DFT results

tetragonal RuRh3 [P4/mmm, no. 123], (110) surface plane, 7.5 Å thick by SCAN+rVV10 -> DOS near E_F (about ±0.2 eV) 1.558 states/eV per atom
monoclinic Pt4CuSn [C2/m, no. 12], (100) surface plane, 8.8 Å thick by HSE06 -> DOS near E_F (about ±0.2 eV) 0.387 states/eV per atom
tetragonal Mg3Si2 [P43212, no. 96], (100) surface plane, 5.2 Å thick by HSE12s -> DOS near E_F (about ±0.2 eV) 0.183 states/eV per atom
Ag5Al2 [I4/mmm], (110) surface, 8.7 Å film by HSE06 -> DOS near E_F (about ±0.2 eV) 0.235 states/eV per atom
tetragonal MgSc3Fe2 [P4/mmm, no. 123], (110) surface plane, 11.0 Å thick by r2SCAN -> DOS near E_F (about ±0.2 eV) 0.826 states/eV per atom, degree of spin polarisation around E_F -5.06 %, largest local magnetic moment (spin contribution) 2.779 μB
rhombohedral SrAgCu2 [R3m, no. 160], (11-20) surface plane, 8.6 Å thick by MS0 -> DOS near E_F (about ±0.2 eV) 0.415 states/eV per atom
orthorhombic BiSb3Te6 [Imm2, no. 44] by r2SCAN+SOC -> DOS near E_F (about ±0.2 eV) 0.598 states/eV per atom
Sr2MgZn [P4/mmm] by r2SCAN -> DOS near E_F (about ±0.2 eV) 0.754 states/eV per atom, average Fermi velocity 4.556 10⁵ m/s
PtGaAl4 [I41/amd], (110) surface, 6.3 Å film by PBEsol -> DOS near E_F (about ±0.2 eV) 0.459 states/eV per atom
tetragonal Ta4FeCo [I422, no. 97], (100) surface plane, 6.0 Å thick by HISS (remark: doubtful: the k-mesh, or the interpolation on it, may be too coarse) -> DOS near E_F (about ±0.2 eV) 0.621 states/eV per atom
YCo2BGe, (100)-oriented film, thickness ≈ 7 Å, indices referred to the ordered cell, Pt substituted for the outermost Co by r2SCAN -> DOS near E_F (about ±0.2 eV) 0.473 states/eV per atom
tetragonal Ca2MgRh2 [P4/mbm, no. 127], (100) surface plane, 13.9 Å thick by HSE06 -> DOS near E_F (about ±0.2 eV) 0.208 states/eV per atom